First-principles data

trisilylamine adsorbed on Ge(100)-(2×1), with one Cl on each dimer atom, non-dissociative adsorption, θ = 0.78 nm⁻² / ωB97M-V//r²SCAN+rVV10 (remark: not checked against measurements; at best metastable, as a reacted form is lower in r2SCAN+rVV10) / electronic adsorption energy ΔE_ads, exothermic negative: -0.45 eV
CH2CHCCH adsorbed on the (131) surface of C54-phase TiSi2 with mixed Si/Ti termination (lattice parameters a < b < c) / optB88-vdW//rev-vdW-DF2 (remark: the same calculation in rev-vdW-DF2 missed its lab check) / adsorbate binding energy (negative = attractive): -3.43 eV / ΔEf [CH4(g)/H2(g) reference]: 3.37 eV